DFT results

Crystal, Space group, System, Method, Remark, Result, experiment
TaW2B6, #166, -1.5% uniaxial strain along [11-20], PET-OMAD-S (machine-learned potential), -, min. optical phonon freq. at Γ (imag. as negative) 89.36 cm^-1, -
WAl2, Cmcm, -, TM, -, N(E) within ~0.2 eV of EF 0.262 states/eV per atom, -
SbS, P-3m1, +2.25% shear strain between [11-20] and [0001], PET-OMat-S+D3(BJ) (machine-learned potential), -, min. optical phonon freq. at Γ (imag. as negative) 16.61 cm^-1, -
NaSc2BiO6, #146, at 4 GPa, HSE, -, computed bandgap energy 3.58 eV, -
LaZn3Al, #107, -, HISS+SOC, -, computed bandgap energy 0.00 eV, -
BaPt2BAs, I4mm, -, r2SCAN-L, -, N(E) within ~0.2 eV of EF 0.565 states/eV per atom, -
YAl2, #191, -2% biaxial strain in the (0001) plane, LDA, -, computed bandgap energy 0.00 eV, "unstrained YAl2 (Fd-3m): band gap 0 eV (a metal, no gap)"
VRhSn, #216, on the lattice of TaRhSn, GW (G0W0 from r2SCAN), -, computed bandgap energy 0.71 eV, -
cubic LuH2, -, +4.5% shear strain between [001] and [110], rSCAN, -, N(E) within ~0.2 eV of EF 0.181 states/eV per atom; average band velocity magnitude at EF 7.666 10⁵ m/s; E(ε) − E(0) 5.559 meV/atom; shear component of the stress tensor 3.832 GPa, -
Y3PtZn2, #123, -, LDA, -, N(E) within ~0.2 eV of EF 0.684 states/eV per atom, -
Cr2Zn, I4/mmm, -, PBEsol+DMFT, not the ground state, largest persistent d-electron local moment in the paramagnet 0.280 μB; largest instantaneous d-shell moment m_inst 1.989 μB; quasiparticle mass renormalisation 1.362, -
CaCu2Sn, P4/mmm, -, HSE, -, formation enthalpy -0.06 eV/atom, -
Bi2O2S, #58, +1% uniaxial strain along [001], BEEF-vdW, -, E(ε) − E(0) 0.622 meV/atom; stress along the uniaxial loading direction (positive for tension) 1.155 GPa, -
ZrRuN, #129, -, r2SCAN-L, -, volume per atom 13.0 Å³ per atom, -
AsCl2Br, P1, at 8 GPa, rVV10, -, volume per atom 22.7 Å³ per atom, -
Cs2K2AgAuSb2, #2, -, r²SCAN, -, formation enthalpy -0.57 eV/atom, -
ZnCd3Te3S, #8, -, GGA-PBEsol, without LO-TO splitting, highest phonon wavenumber at q = 0 (without LO–TO splitting) 278 cm^-1, -
BaCuAlSi2, #119, +1.6% uniaxial strain along [001], HSE, -, volume per atom 20.0 Å³ per atom, -
La2Y2O4TeSe, Amm2, -, r2SCAN+D3(BJ), -, volume per atom 19.7 Å³ per atom, -
Ag2ZnSiO4, Pc, -1% uniaxial strain along [001], HSE, -, longest O bond length in the first coordination shell 1.641 angstrom; mean transverse strain ε_trans 0.401 %, -
NaBiZr2O6, #146, -, LDA, -, computed minimum direct band gap 3.103 eV, -
NaTlO, #166, -, vdW-DF3-opt1, -, volume per atom 18.4 Å³ per atom, -
Mn4Co3Ni, P4/mmm, -, MACE-MPA-0 (machine-learned potential), -, elastic stiffness c44 134.6 GPa; Poisson's ratio (Voigt–Reuss–Hill average) 0.268; polycrystalline longitudinal sound velocity 6.141 km/s; transverse sound velocity vt of the polycrystalline aggregate 3.456 km/s; Debye temperature from elastic constants 498.9 K, -
B2 CoAl, #221, "+3% biaxial strain in the (111) plane, other dimensions held", EAM (force field), -, E(ε) − E(0) 18.50 meV/atom; average of the two in-plane principal stresses (tension taken as positive) 6.171 GPa, -